compound & space group & case & theory & d_min(C-Os) [Å] & d(C–nearest ideal Os site) [Å] & C jump distance [Å] \\
\hline
hexagonal osmium & #194 & migration of the C interstitial, highest-lying saddle-point configuration for carbon migration in the [001] direction, 3-fold coordinated by osmium & r2SCAN meta-GGA & 1.85 & 1.58 & 2.16 \\